tetragonal ScV4Ru5 in P4/mmm by DFT (PBEsol) => DOS near EF (about ±0.2 eV) 1.167 states/eV per atom, Voigt–Reuss–Hill shear modulus 95.22 GPa, aggregate Young's modulus Y (VRH) 252.2 GPa, elastic modulus C11 373.8 GPa, elastic modulus C12 169.7 GPa, elastic modulus C13 183.7 GPa